We ran PBEsol on Cl diffusion along the Σ19 (116)[1-10] symmetric tilt grain boundary in bcc Mo (remark: the same calculation in r2SCAN missed its lab check) and found that its energy of the segregated solute minus that at its most stable site in bulk Mo is -2.92 eV.